## capacitor at V = 0 (film: wurtzite Al0.67Sc0.33N (0001), both electrodes: TiN (111) with Ti termination), d = 8 cation planes, chain-ordered alloy, rock-salt TiN strained to the film, ideal abrupt interfaces, one domain, Nb for the metal of the first electrode plane at the top interface, polarized away from the top interface
TASK on r²SCAN+rVV10 geometries results
remark: not checked against measurements; the electrode is strained by up to 5.6%
E_⊥ in the film (normal to the film plane, negative if opposing P): 6.3 MV/cm

## 2-atom Pd cluster on the bare, p(2×2)-reconstructed Si(100) surface with buckled dimers
r²SCAN+rVV10 results
remark: this method missed its lab check; reactions weren't searched for, so a lower one may exist
energy of the surface-bond-breaking configuration relative to the lowest-energy intact configuration: 0.06 eV

## amorphous multicomponent oxide with In, Ga and Zn cations in a mole ratio of 2:3:1, Ga atom (neighbours O at 1.83, 1.90, 1.90, 1.98 and 2.02 Å; nearest metal Ga at 2.77 Å; 2.55 Å from the defect) at interstitial H (charge +1; as a hydroxyl; nearest metals Ga at 2.5 Å, Ga at 2.6 Å, Ga at 2.6 Å, Zn at 2.7 Å and In at 2.8 Å)
r²SCAN results
remark: such values missed their lab check; a learned potential made the glass
⁷¹Ga C_Q: -4.8 MHz
quadrupolar asymmetry: 0.50

## zinc-blende boron phosphide, manganese on the boron site
HSE results
remark: this method missed its lab check
highest stable charge state: 1 e
lowest stable charge state q: -1 e

## P_Ni at the Σ7 (321)[-111] STGB in CsCl-type NiAl, GB solute coverage = 1.09 atoms nm⁻²
GGA-PBEsol results
remark: not checked against measurements
E_seg at the most stable site vs. the same site type in bulk NiAl (negative if bound): -1.49 eV

## interfacial Ge dangling bond (Si₂Ge back-bonds) at SiO2 on unstrained Si0.5Ge0.5(001), 0.5 Å into the Si0.5Ge0.5 from interface 2, total charge 0, reaction: Ge-H → bare Ge + H in a nearby bond
RPBE + transition-state theory with a kT/h prefactor results
remark: one path at one site in one model; more than one step, with one saddle converged; the same calculation in HSE06 missed its lab check
log10 of the forward rate constant (s⁻¹) from the ZPE-corrected barrier at 125 °C: -10.8
log10 of the forward rate constant (s⁻¹) from the ZPE-corrected barrier at 400 °C: -0.9

## gallium nitride, defect pair of interstitial beryllium and manganese on the gallium site, charge +1, spin 5/2, about Cs symmetry, nucleus: Mn with 4 N at 1.97 to 2.18 Å and 1 Be at 2.28 Å, part of the defect and with the most spin
r²SCAN on HSE06 geometries results
remark: not checked against measurements; the sign means little, as η is near 1
⁵⁵Mn NQCC (eQV_zz/h): -73.2 MHz

## SiHCl3* → SiHCl2* + Cl* on NiSi2(111), Si-terminated, 1.7 PF3 nm⁻² precoverage, slab area 1.15 × 10⁻¹⁴ cm² per cell
RPBE//rev-vdW-DF2 results
remark: DFT didn't follow the whole path
saddle-point energy with respect to the gaseous reactant: 0.97 eV